Computed values

TPSS gives ZrSnSi4C2Ge4 in Pmm2 (1 + 1 superlattice) (remark: doubtful) a N(E) within ~0.4 eV of EF of 0.321 states/eV per atom. optB88-vdW gives Pd2Cu2InSnBi2 in P3m1 (2 + 2 superlattice) a N(E) within ~0.4 eV of EF of 0.422 states/eV per atom. revPBE predicts that ZrNbCN in P4/mmm (1 + 1 superlattice) has a N(E) within ~0.4 eV of EF of 0.380 states/eV per atom. PBE+D3(BJ) predicts that SnGeSe4 in P-3m1 (1 + 1 superlattice) has a N(E) within ~0.4 eV of EF of 0.238 states/eV per atom, a Hill-averaged shear modulus GH of 18.19 GPa, a polycrystalline Young's modulus (Hill) of 46.79 GPa, a C11 of 104.9 GPa, a C12 of 35.52 GPa and a C13 of 22.01 GPa. DFT-PBE predicts that NiAuMg2 in P4/mmm has a N(E) within ~0.4 eV of EF of 0.469 states/eV per atom and a maximum zone-centre phonon frequency ω_max of the modelled cell of 301.7 cm⁻¹. DFT-PBE predicts that HfMoCN in P3m1 (3 + 3 superlattice) has a N(E) within ~0.4 eV of EF of 0.588 states/eV per atom. DFT-PBEsol gives LiAgF in P2/m (1 + 1 superlattice) a N(E) within ~0.4 eV of EF of 0.093 states/eV per atom. PBE+D3(BJ) predicts that WVS2Te2 in P3m1 has a N(E) within ~0.4 eV of EF of 0.359 states/eV per atom, a spin polarisation in the vicinity of the Fermi level of -27.60 % and a maximum site-projected spin moment of 0.628 μ_B. DFT-PBEsol predicts that Zr2HfTaGe4 in Pmmm (1 + 1 superlattice) has a N(E) within ~0.4 eV of EF of 0.471 states/eV per atom. rVV10 predicts that PtPdSe4 in P2/m has a N(E) within ~0.4 eV of EF of 0.345 states/eV per atom. DFT-PBE predicts that Cu6PdRhN2 in P4/mmm (1 + 1 superlattice) (remark: doubtful) has a N(E) within ~0.4 eV of EF of 0.417 states/eV per atom. revTPSS predicts that HfZrW2N4 in P-6m2 (1 + 1 superlattice) has a N(E) within ~0.4 eV of EF of 0.187 states/eV per atom. DFT (LDA) gives SnGe2 in Imma a N(E) within ~0.4 eV of EF of 0.130 states/eV per atom. DFT-PBEsol gives Nb2Mo3W3 in R-3m (2 + 2 superlattice) a N(E) within ~0.4 eV of EF of 0.464 states/eV per atom. WC predicts that MnNi3Zn4 in P4/mmm has a N(E) within ~0.4 eV of EF of 0.486 states/eV per atom, a spin polarisation in the vicinity of the Fermi level of -23.23 % and a maximum site-projected spin moment of 2.817 μ_B. rSCAN predicts that Ti2TaNbRu4 in P4/mmm (remark: doubtful) has a N(E) within ~0.4 eV of EF of 0.776 states/eV per atom. SCAN predicts that HfZr2MoC2N2 in Pm (2 + 2 superlattice) has a N(E) within ~0.4 eV of EF of 0.330 states/eV per atom. DFT-PBEsol gives Re3Ga in I4/mmm a N(E) within ~0.4 eV of EF of 0.986 states/eV per atom. DFT (LDA) predicts that Rh in Fm-3m has a N(E) within ~0.4 eV of EF of 1.292 states/eV per atom. WC gives AlAg in P4/mmm (1 + 1 superlattice) a N(E) within ~0.4 eV of EF of 0.355 states/eV per atom, an unscreened plasma energy averaged over polarisation directions of 8.383 eV, a Drude ħω_p (ab-plane component) of 8.330 eV, a Drude ħω_p (c-axis component) of 8.490 eV, an orientation-averaged ρλ product of 8.130 10⁻¹⁶ Ω m² and a bulk resistivity × MFP, basal plane of 8.087 10⁻¹⁶ Ω m². PBE+D3(BJ) gives copper indium oxide (CuInO2) in P3m1 a N(E) within ~0.4 eV of EF of 0.377 states/eV per atom. DFT-PBEsol gives Ag2Ga2SeSTe2 in P3m1 (2 + 2 superlattice) a N(E) within ~0.4 eV of EF of 0.374 states/eV per atom. r2SCAN+rVV10 gives ZrSnSe2S2 in Pm (1 + 1 superlattice) a N(E) within ~0.4 eV of EF of 0.125 states/eV per atom. DFT-PBEsol gives Ni7Sn4 in P-6m2 a N(E) within ~0.4 eV of EF of 0.598 states/eV per atom.